Computed values

Crystal; Symmetry; Case; Functional; Remark; Work function [eV]
Y2SnTe4 (001) surface; C2/m; 6.8 Å film; DFT (PBEsol); doubtful; 5.4
Nb2Pd (101) surface; I4/mcm; 4.0 Å film; DFT (r2SCAN); -; 4.0
CaCuIn (10-10) surface; P-62m; 19.1 Å film; DFT (PBEsol); -; 2.9
Co3NiCu2 (11-20) surface; P-6m2; 3.7 Å film; HISS; doubtful: the run may have ended in a false, metastable or unconverged electronic or spin state; 4.1
La5CS4; -; (110) film, about 13 Å thick ({210} on the underlying cubic axes), with Y for the outermost La; DFT (r2SCAN); -; 2.5
CaCu4Zn4; -; (101) film, about 11 Å thick (on the ordered crystal's own axes), with Mn for the outermost Cu; hybrid DFT (HSE06); -; 3.8
VCrMnGe (110) surface; F-43m; 6.1 Å film; DFT (r2SCAN); doubtful; 4.7
Fe2Pt2Ni5 (001) surface; C2/m; 18.7 Å film; DFT (PBEsol); -; 5.2
Fe3Pt (100) surface; I4/mmm; 5.5 Å film; DFT (PBEsol); -; 4.7
Sc2Ag2C; -; (11-20) film, about 10 Å thick (on the ordered crystal's own axes), with Mg for the outermost Sc; DFT (PBEsol); -; 4.0
Sc5PSe4 (100) surface; I4/m; 4.3 Å film; hybrid DFT (HSE06); -; 3.0
Nb3WMo2 (001) surface; Imma; 20.3 Å film; DFT (r2SCAN); -; 4.6